Simulation summary

Task: estimate the r2SCAN meta-GGA result for SnGa2Ca2 (Cmmm, orthorhombic).
Answer: 4s-projected electron count per Ga site in the occupied bands 1.3, centre of gravity of the occupied Ga 4s states with respect to the Fermi energy -6.39 eV, 4p-projected electron count per Ga site in the occupied bands 2.5, centre of gravity of the occupied Ga 4p states with respect to the Fermi energy -2.64 eV, 5s-projected electron count per Sn site in the occupied bands 1.6 and centre of gravity of the occupied Sn 5s states with respect to the Fermi energy -7.10 eV